First-principles data

| Crystal | Case | Method | Remark | Shift of the electron barrier (positive if the effective work function rises) [eV] |
|---|---|---|---|---|
| interstitial C in a TiN(001)/m-HfO₂(010)/TiN(001) stack | 2.1 Å from the electrode's outer plane at interface 1, 9.4×10¹³ per cm² | DFT (r2SCAN) | one site in one model; the defect moves or rebonds away from this site; includes another atom's leaving its site; includes a wider rearrangement of the stack; only its sign was checked against measurements | 0.91 |